Calculated properties

harmonic transition-state theory on rev-vdW-DF2 gives the reaction Rh(acac)(cod)* → Rh(CH3C(O)CHC(CH2)O)(cod)* + H* on Rh(211) precovered with 5.6 CH3 per nm² (1.78 nm² cell, acac: acetylacetonate, cod: 1,5-cyclooctadiene) (remark: this method missed its lab check on clean surfaces' barriers; may be too fast, as any rise to the separated fragments isn't counted) a log10 k_fwd (s⁻¹) at 200 °C of 3.6, a log10 k_fwd (s⁻¹) at 300 °C of 5.1, a log10 k_fwd (s⁻¹) at 400 °C of 6.2 and a common logarithm of the reaction probability per surface collision from the gas phase at 300 °C, layer blocking not included of -6.0.

harmonic transition-state theory on r2SCAN+rVV10//rev-vdW-DF2 predicts that the dissociation of SiH3N(C(CH3)(NCH(CH3)2))(CH(CH3)2)* into SiH2N(C(CH3)(NCH(CH3)2))(CH(CH3)2)* and H* on Co/Si-terminated CoSi2(110) (remark: the same calculation in rev-vdW-DF2 missed its lab check on barriers; a lower, chelated state may have been missed; it probably has a faster way to split) has a log10 k_fwd (s⁻¹) at 200 °C of 8.1, a log10 k_fwd (s⁻¹) at 300 °C of 9.3 and a log10 k_fwd (s⁻¹) at 400 °C of 10.1.

harmonic transition-state theory on optB88-vdW//rev-vdW-DF2 gives the reaction CHNH2* → NH2* + CH* on Si/Ti-terminated Ti5Si3(0001) (remark: the same calculation in rev-vdW-DF2 missed its lab check on barriers; the program warned about an electronic state) a log10 k_fwd (s⁻¹) at 200 °C of 7.4, a log10 k_fwd (s⁻¹) at 300 °C of 8.6, a log10 k_fwd (s⁻¹) at 400 °C of 9.4 and a log10(k_rev/s⁻¹) at 300 °C, per site at unit coverages of -3.0.

harmonic transition-state theory on RPBE//rev-vdW-DF2 gives the bond scission of adsorbed NHNH that gives NHN* and H* on iridium (100) a log10 k_fwd (s⁻¹) at 200 °C of 2.9, a log10 k_fwd (s⁻¹) at 300 °C of 4.8, a log10 k_fwd (s⁻¹) at 400 °C of 6.1, a log10(k_rev/s⁻¹) at 300 °C, per site at unit coverages of 4.2 and a log10 of the reaction probability per incident gas molecule at 300 °C of 0.0.